Calculated properties

crystal  space group  observed  method  result
6R-lead iodide  R-3m  PbI2 (trigonal, P-3m1): formation enthalpy -175.5 kJ/mol (298 K)  vdW-DF-cx  heat of formation -0.61 eV atom⁻¹
K2B2O3S  P1  -  r²SCAN+rVV10  modulus of elasticity in shear 9.5 GPa; Young's modulus E 26 GPa
(PCl4)(ICl2)  P-421m  -  r²SCAN+rVV10  calculated band gap 2.43 eV
CsTiCl3  P63/mmc  formation enthalpy -245.7 kcal/mol, or -2.131 eV/atom  r²SCAN+rVV10  heat of formation -2.15 eV atom⁻¹